## monoclinic C3 Nb1 Ti2 W1 (No. 8), -1.2% biaxial strain in the (001) plane
r²SCAN results
remark: doubtful: the average over energy may be far from the value at the Fermi level itself, and can even change the other way
electronic density of states near the Fermi level (within about 0.2 eV): 0.366 states/eV per atom

## monoclinic As1 Cd1 I1 (No. 11), -1.5% biaxial strain in the (001) plane
rev-vdW-DF2 results
electronic density of states near the Fermi level (within about 0.2 eV): 0.184 states/eV per atom